Br5Cr2I, isolated sheet, +1% biaxial strain in its plane by r2SCAN+rVV10 (remark: doubtful) => ionization potential 6.8 eV
Bi2Se2Te, sheet, -0.75% biaxial strain in its plane by PBE+D3(BJ) => ionization potential 5.8 eV
GaS, isolated sheet, +2.4% biaxial strain in its plane by PBE0 => ionization potential 7.1 eV
S2W, isolated sheet, +1% uniaxial strain along a shortest lattice vector, other dimensions held by DFT-PBE => ionization potential 5.7 eV